First-principles data

## Cs3CoF5 [I4/mcm], (100) surface
r2SCAN meta-GGA results
E_surf: 0.28 J m-2

## Ta3AlC [Cmcm], (023) surface plane
r2SCAN meta-GGA results
E_surf: 2.87 J m-2

## Zr3SnO8 [P-43m], (100) surface plane
r2SCAN meta-GGA results
E_surf: 1.56 J m-2

## Mn5ZnGa4 [P4/mmm], (111) surface plane
r2SCAN meta-GGA results
E_surf: 1.38 J m-2

## Tl-1201 (TlSr2CuO5) [P4/mmm], (111) surface plane
r2SCAN meta-GGA results
E_surf: 0.87 J m-2

## Zr2CuGeSi3 [Cmcm], (131) surface plane
r2SCAN meta-GGA results
E_surf: 1.69 J m-2

## CuAu-I ordered InGaAs2, (001) surface plane
r2SCAN+rVV10 results
E_surf: 0.90 J m-2

## Nd2Mn3Cu9As7 [P-6], (11-20) surface plane
r2SCAN meta-GGA results
E_surf: 0.97 J m-2

## half-Heusler ZrPdPb, (111) surface plane
r2SCAN meta-GGA results
E_surf: 1.56 J m-2

## SrBi2O6 [P-31m], (0001) surface plane
r2SCAN meta-GGA results
E_surf: 0.74 J m-2

## InP, (311) surface plane
r2SCAN+rVV10 results
remark: may be polar
E_surf: 1.03 J m-2
experimental value: InP (F-43m): surface energy = 0.86 J/m² ((110) face, fracture surface energy)

## Hf3V2Ga6 [Pmmn], (102) surface
r2SCAN meta-GGA results
E_surf: 1.76 J m-2